Simulation summary

The reaction Si-N + CH3OH → Si-OCH3 + H-N of one molecule with one Si-N bond in Si40O40N18C10H14 model of amorphous SiOCN with 11 at.% hydrogen (at one 1.72 Å bond picked for a low transition state, with the attacked Si bonded to 1 O and 3 N, and the leaving N to 1 H and 2 Si at angles of 116° and 116° to the bond) was studied in r2SCAN+rVV10 (remark: not checked against measurements; the glass is a bond-switching model), where its energy of the pre-reaction complex relative to the gas-phase molecule and the bare glass equals -0.98 eV.